r2SCAN predicts that ordered Sr0.25Ca0.75S (Cmmm) has a highest phonon frequency ω_max of 336 cm^-1, an ωLO,max at Γ of 336 cm^-1, a centroid of the phonon DOS of 189 cm^-1, a first-moment Debye temperature of 363 K, a maximum phonon gap of 0 cm^-1 and a zero-point vibrational energy (ZPVE) of 35.2 meV per atom. r2SCAN predicts that Zn2GaCr3Se8 (R-3m) has a highest phonon frequency ω_max of 294 cm^-1, an ωLO,max at Γ of 294 cm^-1, a centroid of the phonon DOS of 171 cm^-1, a first-moment Debye temperature of 328 K, a maximum phonon gap of 0 cm^-1 and a zero-point vibrational energy (ZPVE) of 31.8 meV per atom. r²SCAN+rVV10 predicts that Rb2Te5 (C2/m) has a highest phonon frequency ω_max of 170 cm^-1, a centroid of the phonon DOS of 79 cm^-1, a first-moment Debye temperature of 151 K, a maximum phonon gap of 17 cm^-1, a zero-point vibrational energy (ZPVE) of 14.7 meV per atom and a specific heat at constant volume at 298 K of 0.213 kJ/(kg K). r²SCAN+rVV10 predicts that PbHfS3 (Pnma) has a highest phonon frequency ω_max of 341 cm^-1, a centroid of the phonon DOS of 179 cm^-1, a first-moment Debye temperature of 344 K, a maximum phonon gap of 13 cm^-1, a zero-point vibrational energy (ZPVE) of 33.3 meV per atom and a specific heat at constant volume at 298 K of 0.239 kJ/(kg K). r²SCAN+rVV10 gives PtTe2S6 (C2/m) a highest phonon frequency ω_max of 352 cm^-1, a centroid of the phonon DOS of 204 cm^-1, a first-moment Debye temperature of 392 K, a maximum phonon gap of 11 cm^-1, a zero-point vibrational energy (ZPVE) of 38.0 meV per atom and a specific heat at constant volume at 298 K of 0.318 kJ/(kg K). r2SCAN predicts that Ba4GeP (P4/mmm) has a highest phonon frequency ω_max of 183 cm^-1, a centroid of the phonon DOS of 88 cm^-1, a first-moment Debye temperature of 169 K, a maximum phonon gap of 29 cm^-1, a zero-point vibrational energy (ZPVE) of 16.3 meV per atom and a specific heat at constant volume at 298 K of 0.225 kJ/(kg K). r2SCAN predicts that ZrMn6Sn6 (P6/mmm) has a highest phonon frequency ω_max of 270 cm^-1, a centroid of the phonon DOS of 140 cm^-1, a first-moment Debye temperature of 269 K, a maximum phonon gap of 0 cm^-1, a zero-point vibrational energy (ZPVE) of 26.1 meV per atom and a specific heat at constant volume at 298 K of 0.274 kJ/(kg K). r²SCAN+rVV10 predicts that NiPSe3 (C2/m) has a highest phonon frequency ω_max of 499 cm^-1, a centroid of the phonon DOS of 194 cm^-1, a first-moment Debye temperature of 371 K, a maximum phonon gap of 135 cm^-1, a zero-point vibrational energy (ZPVE) of 36.0 meV per atom and a specific heat at constant volume at 298 K of 0.348 kJ/(kg K). r²SCAN+rVV10 predicts that Ba4SrS5 (Immm) has a highest phonon frequency ω_max of 267 cm^-1, an ωLO,max at Γ of 267 cm^-1, a centroid of the phonon DOS of 138 cm^-1, a first-moment Debye temperature of 265 K, a maximum phonon gap of 6 cm^-1 and a zero-point vibrational energy (ZPVE) of 25.7 meV per atom. r2SCAN predicts that scheelite calcium chromate(VI) has a highest phonon frequency ω_max of 990 cm^-1, an ωLO,max at Γ of 990 cm^-1, a centroid of the phonon DOS of 401 cm^-1, a first-moment Debye temperature of 769 K, a maximum phonon gap of 406 cm^-1 and a zero-point vibrational energy (ZPVE) of 74.5 meV per atom. r²SCAN+rVV10 gives EuI2 (Pnma) a highest phonon frequency ω_max of 129 cm^-1, an ωLO,max at Γ of 129 cm^-1, a centroid of the phonon DOS of 75 cm^-1, a first-moment Debye temperature of 144 K, a maximum phonon gap of 0 cm^-1 and a zero-point vibrational energy (ZPVE) of 14.0 meV per atom. r2SCAN gives MgAs4 (P4_12_12) a highest phonon frequency ω_max of 300 cm^-1, an ωLO,max at Γ of 300 cm^-1, a centroid of the phonon DOS of 175 cm^-1, a first-moment Debye temperature of 336 K, a maximum phonon gap of 42 cm^-1 and a zero-point vibrational energy (ZPVE) of 32.6 meV per atom.